With r²SCAN, we obtain for rhombohedral Mg5SSe4 (R3m) a ΔHf of -1.50 eV/atom.

With LDA, we obtain for Sc2ZnO4 (R3m) (remark: doubtful: it includes the strain energy of another functional's geometry) a ΔHf of -3.26 eV/atom.

Calculations on hexagonal Y3O (P6322) with r²SCAN yield a ΔHf of -1.52 eV/atom.

With r²SCAN, we obtain for Hf3Ir2Cu (P4/mmm) a ΔHf of -0.70 eV/atom.

With GGA-PBEsol, we obtain for Ba2La2AgAuSe2Te4 (Amm2) a ΔHf of -1.42 eV/atom.

With r²SCAN, we obtain for tetragonal Cs2Na2OAt2 (I4/mmm) a ΔHf of -1.46 eV/atom.

Calculations on tetragonal ScPd6Sb (P4/mmm) with r²SCAN+SOC yield a ΔHf of -0.63 eV/atom.

Calculations on monoclinic MgZn2O3 (Cc) with MACE-MPA-0+D3(BJ) (machine-learned potential) yield a ΔHf of -2.00 eV/atom.